Computed values

Q: What does HSE06-D3(BJ)//r²SCAN+rVV10 give for the etch step (*O)2SiF2 + HF(g) + HF(g) → (*O)SiF3 + *OH + HF(g) (HF breaking the Si-O back bond, with a second HF as the proton's relay) on amorphous SiO2 with a surface F coverage of 4.1 nm⁻² (at the Si that starts bonded to F at 1.56, F at 1.58, O at 1.60 and O at 1.61 Å, whose 1.61 Å bond breaks, 1.45 nm² cell) (remark: not checked against measurements; one patch of a glass that a learned potential made; one site of one small amorphous model; the surface is metastable, as it has a lower form)?
A: The reaction energy from separated reactants to separated products is -0.31 eV, the energy of the adsorbed products relative to the separated reactants is -0.77 eV and the energy required to desorb the volatile reaction product is 0.46 eV.

Task: estimate the r²SCAN+rVV10//rev-vdW-DF2 result for the surface dissociation step SiH3F* + * → SiH2F* + H* on Ni/Si-terminated NiSi(111) (remark: not checked against measurements).
Answer: energy of reaction with all species adsorbed separately -1.38 eV

Task: estimate the PBE0-D3(BJ) on r²SCAN+rVV10 geometries result for the reaction Si-O + H2O → Si-OH + H-O of one molecule with one Si-O bond in PSG with a cation fraction P/(P + Si) of 1/9 (model Si32P4O74) (at one 1.62 Å bond picked for a low transition state, with the attacked Si bonded to 4 O, and the leaving O to 2 Si at an angle of 132° to the bond) (remark: the same calculation in r2SCAN+rVV10 missed its lab check on reaction energies; the glass is a bond-switching model).
Answer: overall reaction energy from the free gas molecule and guest-free glass to the product (negative if downhill) -0.32 eV

Q: What does RPBE//rev-vdW-DF2 give for the elementary step CH3OH* → CH3O* + H* on the Ru/Si-terminated (110) surface of RuSi in the CsCl structure type (remark: not checked against measurements)?
A: The energy of reaction with all species adsorbed separately is -0.18 eV.